Simulation summary

According to DFT-HSE06, Cd4Al2PNO4 in Cm (remark: doubtful: it includes the strain energy of another functional's geometry) has a mixing energy relative to Cd2AlNO2 and Cd2AlPO2 in the Cmc21 structure of 36.12 meV per atom.